* gas-phase dissociation IrCp(N2) → IrCp + N2: r2SCAN-D4//ωB97X-D3(BJ) (remark: not checked against measurements) BDE at 0 K 1.86 eV
* the gas-phase dissociation CHI3 → CHI2 + I: PBE0-D3(BJ)//ωB97X-D3(BJ) (remark: not checked against measurements) BDE at 0 K 1.85 eV
* gas-phase dissociation GeCl3(OMe) → GeCl3 + OCH3: r2SCAN-D4//ωB97X-D3(BJ) (remark: not checked against measurements) BDE at 0 K 3.35 eV
* the gas-phase dissociation Al(nPr)Cl → AlCl + nPr: CCSD(T)//ωB97X-D3(BJ) (remark: not checked against measurements) BDE at 0 K 1.25 eV
* CF<sub>3</sub>CHF + H channel of gas-phase CH<sub>2</sub>FCF<sub>3</sub> dissociation, parent molecule: 1,1,1,2-tetrafluoroethane: PBE0-D3(BJ)//ωB97X-D3(BJ) (remark: not checked against measurements) BDE at 0 K 4.13 eV
* the gas-phase dissociation CF3CF2CH3 → CH3CF2CF2 + F, parent molecule: 1,1,1,2,2-pentafluoropropane: B2GP-PLYP-D3(BJ)//ωB97X-D3(BJ) (remark: not checked against measurements) BDE at 0 K 5.28 eV
* gas-phase dissociation allyl → C2H3 + CH2, parent molecule: allyl radical: r2SCAN-D4//ωB97X-D3(BJ) (remark: not checked against measurements) BDE at 0 K 5.15 eV
* the gas-phase dissociation SiMe(OMe)2 → Si(OMe)2 + CH3: B2GP-PLYP-D3(BJ)//ωB97X-D3(BJ) (remark: not checked against measurements) BDE at 0 K 1.66 eV
* LuBr<sub>2</sub> + Br channel of gas-phase LuBr<sub>3</sub> dissociation: B2GP-PLYP-D3(BJ)//ωB97X-D3(BJ) (remark: not checked against measurements) BDE at 0 K 4.53 eV
* the gas-phase dissociation BH(NMe3) → B(NMe3) + H: CCSD(T)//ωB97X-D3(BJ) (remark: not checked against measurements; a ground state's spin is unsure) BDE at 0 K 3.64 eV
* gas-phase dissociation MoCp(CO)2(NO) → MoCp(CO)2 + NO: ωB97M-V//ωB97X-D3(BJ) (remark: not checked against measurements; far from the other functionals) BDE at 0 K 3.09 eV
* bond breaking in a free SeO molecule to give neutral Se and O atoms: ωB97M-V//ωB97X-D3(BJ) (remark: not checked against measurements) BDE at 0 K 4.28 eV